Simulation summary

## Al8Ti(110) slab (I4/mmm), 12.2-Å-thick slab
WC results
work function: 4.16 eV

## Zn4AuCa5(110) slab (P4/mmm), 10.2-Å-thick slab
GGA-PBEsol results
work function: 3.02 eV

## GaAg2Ca4(0001) slab (R-3m), 8.3-Å-thick slab
optPBE-vdW results
work function: 2.85 eV

## SnAu2Mg4(0001) slab (R-3m), 7.7-Å-thick slab
r²SCAN results
work function: 3.29 eV